## Ni2N in P4/mmm
r2SCAN meta-GGA results
bulk modulus K: 248 GPa

## MoCo in P21/m, (10-1) surface
r2SCAN meta-GGA results
surface energy: 2.81 J m-2

## Cu6In in P4/nmm
r2SCAN meta-GGA results
ρ_calc: 9.19 g/cm3
decomposition energy (negative if stable): 35 meV atom⁻¹
atomization energy per atom: 3.66 eV atom⁻¹
electronic DOS g(EF): 0.28 per eV per atom

## MgTi2Au in P21/m
r2SCAN meta-GGA results
V/N: 17.5 Å3/atom